Computed values

* polar orthorhombic (Pca21) HfO2 with Co on 9.38% of the cation sites and compensating vacancies on 4.69% of the O sites, stress-free, one quasi-random Hf29Co3O61 cell: r²SCAN+rVV10 effective coordination number of Co 5.2, mean interatomic distance from Co to its bonded neighbors 2.098 Å, effective coordination number of Hf 6.5, mean interatomic distance from Hf to its bonded neighbors 2.119 Å, effective coordination number of O 3.4, mean interatomic distance from O to its bonded neighbors 2.118 Å
* Co-doped monoclinic Hf0.5Zr0.5O2 (P21/c) with Co on 9.38% of cation sites and charge-compensating vacancies on 4.69% of O sites, stress-free, one quasi-random Zr15Hf14Co3O61 cell: r²SCAN+rVV10 effective coordination number of Co 5.7, mean interatomic distance from Co to its bonded neighbors 2.116 Å, effective coordination number of Hf 6.5, mean interatomic distance from Hf to its bonded neighbors 2.112 Å, effective coordination number of Zr 6.5, mean interatomic distance from Zr to its bonded neighbors 2.133 Å